Computed values

Al diffusion along the Σ9 (221)[1-10] symmetric tilt grain boundary in fcc Rh was studied in RPBE (remark: the same calculation in r2SCAN missed its lab check), where its migration energy of the Al–vacancy pair on Rh sites along [1-10] equals 0.80 eV, its migration energy of the Al–vacancy pair on Rh sites along [11-4] equals 0.87 eV, its E_m of the Al interstitial/interstitialcy along [1-10] equals 0.68 eV and its E_m of the Al interstitial/interstitialcy along [11-4] equals 1.93 eV.